## Sr$_2$In$_7$Ge (space group No. 115)
r2SCAN meta-GGA results
Re(ε) at 633 nm: -0.06
ε$_2$ at 633 nm: 24

## VMn$_4$Ga (space group No. 12)
r2SCAN meta-GGA results
unscreened plasma frequency: 3.22 eV
√⟨v_F²⟩: 3.48 ×10⁵ m/s
interconnect figure of merit ρλ: 17.9 ×10⁻¹⁶ Ω m²
lowest free-carrier plasma energy: 2.19 eV
maximum plasma energy ħω_p: 3.76 eV
resistivity–mean free path product along the best axis: 14.5 ×10⁻¹⁶ Ω m²

## GaAl2Sb3 (space group Cc)
r²SCAN+rVV10 results
Sb 5p orbital occupancy per atom: 3.5
band center ε_5p − E$_{VBM}$ of occupied Sb states: -2.71 eV

## Na$_3$Ho$_2$BiO$_6$ (space group No. 12)
r2SCAN meta-GGA results
m$_h$* (6° from a*): 2.5 m_e
m*$_h$,b: 3.0 m_e
m$_h$* (6° from c): 8.9 m_e